- monoclinic hafnium oxide in P2_1/c, (Cu_i + Sc_Hf) complex, charge -1, spin 1/2, about C1 symmetry, nucleus: Sc with 7 O at 2.11 to 2.31 Å and 1 Cu at 2.58 Å, part of the defect, 2.58 Å from the atom with the most spin: DFT-HSE06 (remark: transition-metal guests' couplings missed their lab check; this charge is never the stable one) isotropic ⁴⁵Sc hyperfine coupling a -2.04 MHz, axial ⁴⁵Sc hyperfine coupling b (A∥ = a + 2b) 0.38 MHz
- wurtzite AlN in P63mc, Sc on Al's site next to interstitial H, charge 0, spin 1/2, about Cs symmetry, nucleus: Sc with 1 H at 2.03 Å and 4 N at 2.05 to 2.11 Å, part of the defect, 2.03 Å from the atom with the most spin: DD-PBE0 on HSE06 geometries (remark: transition-metal guests' couplings missed their lab check; this charge is never the stable one) isotropic ⁴⁵Sc hyperfine coupling a -16.8 MHz, axial ⁴⁵Sc hyperfine coupling b (A∥ = a + 2b) 12.2 MHz